DFT results

BaN4 (P-1) by DFT-r2SCAN => daylight through a 10 nm film 78 %, width of hyperbolic range 0.70 eV, mean interband ε2 from 800 to 2500 nm 17
cesium indium bromide (Cs₃In₂Br₇) (I4/mmm) by r²SCAN+rVV10 => daylight through a 10 nm film 99 %, width of hyperbolic range 0.34 eV, mean interband ε2 from 800 to 2500 nm 1.9
yttrium silver tin chloride (YAg₂SnCl₈) (P2/m) by r²SCAN+rVV10 => daylight through a 10 nm film 95 %, width of hyperbolic range 0.53 eV, mean interband ε2 from 800 to 2500 nm 0.96
strontium iridium gallium silicide (Sr₂Ir₂GaSi) (P4mm) by DFT-r2SCAN => daylight through a 10 nm film 37 %, width of hyperbolic range 0.00 eV, mean interband ε2 from 800 to 2500 nm 15